Computed values

[rVV10] Ta₂WS₅Te (P3m1, #156): lowest optical phonon at the zone centre (negative if imaginary) = 18.41 cm⁻¹
[r²SCAN] CaSrCs₂Cl₆ (Fm-3m, #225): lowest optical phonon at the zone centre (negative if imaginary) = -35.73 cm⁻¹
[HSE] GaIrHfMg (F-43m, #216): lowest optical phonon at the zone centre (negative if imaginary) = 93.42 cm⁻¹
[r²SCAN] NiIrZrSi₂ (I-4m2, #119): lowest optical phonon at the zone centre (negative if imaginary) = 134.2 cm⁻¹
[GAM] Cd2SeTe (P3m1): lowest optical phonon at the zone centre (negative if imaginary) = 14.05 cm⁻¹
[GGA-PBEsol] CdBaCO₃F₂ (P6₃/m, #176): lowest optical phonon at the zone centre (negative if imaginary) = 53.18 cm⁻¹, mean electronic relative permittivity = 3.101, long-wavelength refractive index (mean over directions) = 1.761, birefringence (extraordinary less ordinary index) = -0.123
[r²SCAN] AgPt₈ (I4/mmm, #139), same cell size and shape as Pt₈Cu: lowest optical phonon at the zone centre (negative if imaginary) = 101.5 cm⁻¹
[GGA-PBEsol] K₂CsCl₃ (P-3m1, #164): lowest optical phonon at the zone centre (negative if imaginary) = 53.83 cm⁻¹
[GGA-PBEsol] AlTi₃Co₄ (Im-3m, #229), same cell size and shape as Co₄Ti₃Fe: lowest optical phonon at the zone centre (negative if imaginary) = 146.7 cm⁻¹
[r²SCAN] Ni₂V₃ (I4/mmm, #139), uniaxial strain ε = +1% along [001]: lowest optical phonon at the zone centre (negative if imaginary) = 114.5 cm⁻¹
[MACE-MPA-0 (machine-learned potential)] Zn₃Hg₃S₂Te₄ (P3m1, #156): lowest optical phonon at the zone centre (negative if imaginary) = 18.12 cm⁻¹
[HSE] WNb₂Si₆ (C222, #21): lowest optical phonon at the zone centre (negative if imaginary) = 156.8 cm⁻¹
[r²SCAN] ZnPb₄S₅ (I-4m2, #119): lowest optical phonon at the zone centre (negative if imaginary) = -64.21 cm⁻¹
[PBEsol+D3] carbon dioxide (P4₂/mnm, #136): lowest optical phonon at the zone centre (negative if imaginary) = 94.07 cm⁻¹
[GFN1-xTB (tight binding)] CuRu₇ (Cmm2, #35): lowest optical phonon at the zone centre (negative if imaginary) = 54.67 cm⁻¹
[r²SCAN] Co₂MnGe (Fm-3m, #225), +1.6% strain along [111], no Poisson relaxation: lowest optical phonon at the zone centre (negative if imaginary) = 205.6 cm⁻¹
[r²SCAN] AuGaSTe (I212121): lowest optical phonon at the zone centre (negative if imaginary) = -40.65 cm⁻¹
[r²SCAN] chromium(II) selenide (P6₃/mmc, #194) (remark: not the ground state): lowest optical phonon at the zone centre (negative if imaginary) = 126.8 cm⁻¹
[GGA-PBEsol] orthorhombic magnesium silicon nitride, (001) biaxial strain, ε = +0.8%: lowest optical phonon at the zone centre (negative if imaginary) = 215.8 cm⁻¹, mean electronic relative permittivity = 4.435, long-wavelength refractive index (mean over directions) = 2.106
[MACE-MPA-0 (machine-learned potential)] γ-cesium lead triiodide (Pnma, #62), (001) biaxial strain, ε = +0.5%: lowest optical phonon at the zone centre (negative if imaginary) = 14.81 cm⁻¹
[HSEsol] RaLi₄Sb₂ (R-3m, #166), (0001) plane strained biaxially by +1%, remaining dimensions unchanged: lowest optical phonon at the zone centre (negative if imaginary) = 60.50 cm⁻¹
[SG4] GeSi₁₀C (P3m1, #156), (11-20) biaxial strain, ε = +1.5%: lowest optical phonon at the zone centre (negative if imaginary) = 61.22 cm⁻¹
[PET-OMat-S (machine-learned potential)] stannite HgCu₂SiTe₄, uniaxial strain ε = -0.8% along [100]: lowest optical phonon at the zone centre (negative if imaginary) = 32.05 cm⁻¹
[rVV10] Mo₃STe₅ (P3m1, #156): lowest optical phonon at the zone centre (negative if imaginary) = 12.02 cm⁻¹
[GGA-PBEsol] CuRuP (F-43m, #216): lowest optical phonon at the zone centre (negative if imaginary) = 221.3 cm⁻¹, electron-phonon coupling constant λ = 0.441, electrons' mean free path at 300 K = 6.085 nm
[HSE] Li3TaO4 (I-42m): lowest optical phonon at the zone centre (negative if imaginary) = 254.1 cm⁻¹
[HSE] AlCa₃O (Pm-3m, #221): lowest optical phonon at the zone centre (negative if imaginary) = 152.4 cm⁻¹
[PET-OMat-S (machine-learned potential)] Ga₂Mn₂Y (I4/mmm, #139) (remark: not the ground state): lowest optical phonon at the zone centre (negative if imaginary) = 118.1 cm⁻¹
[MACE-MPA-0 (machine-learned potential)] Ti₂ZrLuP₂ (I4mm, #107), (001) biaxial strain, ε = -1.5%: lowest optical phonon at the zone centre (negative if imaginary) = 122.4 cm⁻¹
[r²SCAN] NbTiPb₂O₆ (P4/mmm, #123), (001) biaxial strain, ε = +2%: lowest optical phonon at the zone centre (negative if imaginary) = -61.30 cm⁻¹
[MACE-MPA-0 (machine-learned potential)] MgZn (R-3m, #166): lowest optical phonon at the zone centre (negative if imaginary) = 70.05 cm⁻¹
[PET-OMAD-S (machine-learned potential)] AlGa₄N₄P (R3m, #160): lowest optical phonon at the zone centre (negative if imaginary) = 71.29 cm⁻¹